{"formula": "orthorhombic Al3InP2As2", "sg": "Pmm2, orthorhombic", "xc": "r2SCAN", "remark": "without LO-TO splitting", "highest optical phonon frequency at Γ [cm-1]": 433}
{"formula": "orthorhombic Al2InGaAsSb3", "sg": "Amm2, orthorhombic", "xc": "AM05", "bulk modulus B_0 [GPa]": 50}
{"formula": "cubic BNbO4", "sg": "F-43m, cubic", "xc": "PBEsol", "modulus of rigidity (Hill average) [GPa]": 34.88, "Young's modulus (Voigt–Reuss–Hill average) [GPa]": 96.23, "C11 [GPa]": 165.2, "C12 [GPa]": 117.1, "C44 [GPa]": 44.71}
{"formula": "RhRu2Al3", "sg": "P4/mmm", "xc": "r2SCAN-L", "calculated band gap [eV]": 0.00}
{"formula": "monoclinic Cu2ZrS3", "sg": "C2/m, monoclinic", "xc": "r2SCAN", "volume per atom [Å³ per atom]": 18.8}
{"formula": "triclinic Cd2SiGePAs3", "sg": "P1, triclinic", "xc": "PBEsol", "hole effective mass m_h* harmonically averaged over directions [m_0]": 0.091, "modulus of rigidity (Hill average) [GPa]": 32.35, "Young's modulus (Voigt–Reuss–Hill average) [GPa]": 83.61, "VRH Poisson's ratio": 0.292, "longitudinal sound speed in the polycrystalline material [km s⁻¹]": 4.637}
{"formula": "tetragonal BaCuSn2Ge", "sg": "I4mm, tetragonal", "xc": "HSE06", "enthalpy of formation [eV/atom]": -0.39}
{"formula": "orthorhombic YSc2GaN4", "sg": "Cmmm, orthorhombic", "case": "-1.6% equibiaxial strain in (001)", "xc": "PET-OMat-S (machine-learned potential)", "remark": "without LO-TO splitting", "highest optical phonon frequency at Γ [cm-1]": 615}
{"formula": "hexagonal BaCd3Se4", "sg": "P6_3/mmc, hexagonal", "xc": "HSE06", "enthalpy of formation [eV/atom]": -0.97}
{"formula": "tetragonal Nb2VSi2", "sg": "P4/mbm, tetragonal", "xc": "vdW-DF-cx", "calculated band gap [eV]": 0.00}
{"formula": "Cd4Zn4S5Se3", "sg": "P3m1", "xc": "r2SCAN", "remark": "without LO-TO splitting", "highest optical phonon frequency at Γ [cm-1]": 334}
{"formula": "orthorhombic La2NiCu3", "sg": "Pmm2, orthorhombic", "xc": "BEEF-vdW", "volume per atom [Å³ per atom]": 21.0}